Compound & Space group & System & Functional & Remark & Result \\
\hline
Si (silicon) & - & substitutional tin paired with substitutional nitrogen, charge 0, spin 1/2, about C3v symmetry, nucleus: Sn with 3 Si at 2.54 Å and 1 N at 2.84 Å, part of the defect and with the most spin & HSE06 hybrid DFT & - & Voronoi atomic spin population ρ 0.358 electrons; l = 0 projected spin population in the atom's PAW sphere 0.057 electrons; p-projected spin magnetization within the atom's PAW sphere 0.182 electrons; N$_d$↑ − N$_d$↓ in the atom's PAW sphere -0.002 electrons; f-orbital spin population in the atom's PAW sphere 0.001 electrons \\
HfO$_2$ (hafnium oxide) & Pca2$_1$ & carbon replacing oxygen, charge +1, spin 1/2, on the O site with 4 Hf at a mean 2.18 Å, about C1 symmetry, nucleus: Hf with 6 O at 2.05 to 2.25 Å and 1 C at 2.36 Å, 2.36 Å from the atom with the most spin & HSE06 hybrid DFT & the electron may be partly the host's own & Voronoi atomic spin population ρ 0.054 electrons; l = 0 projected spin population in the atom's PAW sphere 0.002 electrons; p-projected spin magnetization within the atom's PAW sphere 0.004 electrons; N$_d$↑ − N$_d$↓ in the atom's PAW sphere 0.039 electrons \\
4H-SiC & P63mc & F on C's site next to a vacancy of Si, 4H polytype, charge +2, spin 3/2, on the hexagonal site of Si and the quasi-cubic site of C, about Cs symmetry, nucleus: Si with 4 C at 1.84 to 1.89 Å, 1.84 Å from the atom with the most spin & PBEsol on HSE06 geometries & a state with opposed spins is lower; not HSE06's ground state & Voronoi atomic spin population ρ 0.017 electrons \\